Computed values

Q: What does PET-OMat-S (machine-learned potential) give for orthorhombic PdPtSn8 intermetallic (space group C222, orthorhombic)?
A: The isotropic shear modulus μ (Hill approximation) is 20.92 GPa, the polycrystalline Young's modulus (Hill) is 55.09 GPa, the frequency of the highest optical mode at Γ in the computed cell is 151.9 cm^-1, the ΔH_mix relative to PtSn4 (Ccce) and PdSn4 (Ccce) is 1.026 meV/atom, the VRH Poisson's ratio is 0.317 and the v_L (polycrystal) is 3.055 km s⁻¹.

Task: estimate the rigid-ion Morse (force field) result for Ba4SiGe3O12 (space group P1).
Answer: isotropic shear modulus μ (Hill approximation) 17.88 GPa, polycrystalline Young's modulus (Hill) 45.80 GPa, frequency of the highest optical mode at Γ in the computed cell 952.3 cm^-1, ΔH_mix relative to BaGeO3 (P212121) and BaSiO3 (P212121) 1.600 meV/atom, VRH Poisson's ratio 0.281 and v_L (polycrystal) 3.523 km s⁻¹